DFT results

Sr$_{2}$Al$_{6}$O$_{11}$ (space group Pnnm, orthorhombic), temperature: 300
functional: Boltzmann equation in PET-MAD, on a structure that the potential relaxed and DFT didn't
proportion of lattice thermal conductivity due to interband phonon tunnelling at 300 K (Boltzmann transport, machine-learned interatomic potential): 29.23 %
MLIP-BTE ratio of four-phonon to total scattering for heat-conducting modes at T = 300 K: 6.5 %
mean free path above which phonons carry half of the heat at 300 K (Boltzmann transport, machine-learned potential): 9.1 nm
lattice thermal conductivity κ$_{a}$ at 300 K (Boltzmann transport, ML potential): 3.50 W/m·K
lattice thermal conductivity along the b axis at 300 K from the Boltzmann transport equation with a machine-learning potential: 2.40 W/m·K
lattice thermal conductivity along the c axis at 300 K (BTE, MLIP): 3.10 W/m·K

α-strontium carbodiimide
functional: r2SCAN
shear modulus of elasticity: 17 GPa
Young's modulus E: 47 GPa